Computed values

Within r2SCAN, an O atom (bonded to 3 In and 1 Ga; 3.87 Å from the defect) at an O vacancy holding two H (charge 0; as two H on metals; the missing O was bonded to 1 In and 2 Ga; nearest metals Ga at 1.9 Å, Ga at 2.0 Å, In at 2.3 Å, In at 3.2 Å and Ga at 3.2 Å) in amorphous oxide of In and Ga in the atomic ratio 3:1 (remark: such values missed their lab check; a learned potential made the glass) is found to have a NQCC C_Q for ¹⁷O of -2.18 MHz and an EFG asymmetry parameter η of 0.84.